Computed values

We ran TASK on a Mg_{Sc}⁰ center in MgSc2In (Fm-3m) (32 atoms per supercell) and found that its density of states within about 0.4 eV of the Fermi level is 0.639 states/eV per atom.
We ran PBEsol on MgIn2SeSTe2 (P1) (remark: doubtful) and found that its mean electronic relative permittivity is 7.904 and its long-wavelength refractive index (mean over directions) is 2.811.
We ran HSE06 on a Sn_{Ge}⁰ center (site 2 of 2) in ordered Sn0.5Ge0.2Si0.3 (Imm2) (30 atoms per supercell) and found that its density of states within about 0.4 eV of the Fermi level is 0.053 states/eV per atom.
When a V_{P}⁰ center (site 2 of 3) in ordered InP0.5Sb0.5 (Pm) (24 atoms per supercell) is calculated with PBEsol (remark: doubtful), the net spin moment of the cell is 0.246 μB and the largest spin moment on one atom is 0.018 μB.
When Ru7Rh2Ni (P3m1) is calculated with PBEsol, the density of states within about 0.4 eV of the Fermi level is 1.029 states/eV per atom.
When the (11-20) surface of NiAgCu3 (R3m) (7.8 Å film) is calculated with r2SCAN, the mean distance to the nearest neighbour is 2.448 Å, the distance between the film's outermost nuclei is 7.236 Å and the shortest distance between two atoms is 2.338 Å.
We ran SevenNet-l3i5 (machine-learned potential) on Sr3Mg3Sn2O (P1) and found that its shear modulus (Hill average) is 13.88 GPa, its Young's modulus (Hill average) is 35.17 GPa, its highest zone-centre vibration of the computed cell is 564.3 cm⁻¹, its energy of mixing from Sr6Sn2O and Mg6Sn2O in the P-3m1 structure is -46.47 meV/atom, its Poisson's ratio (Hill average) is 0.267 and its longitudinal speed of sound in a polycrystal is 3.299 km/s.
We ran rev-vdW-DF2 on W3S4TeSe (Imm2) (remark: doubtful: the gap is so narrow that the bands may be inverted) and found that its mean electron mass is 0.44 electron masses.